Computed values

r²SCAN predicts that Sc2HfGa9 (P4/mmm) has a size of the Hf NMR quadrupolar coupling C_Q of 286 MHz and a position of the highest-frequency peak in the hafnium NQR spectrum of 61.2 MHz.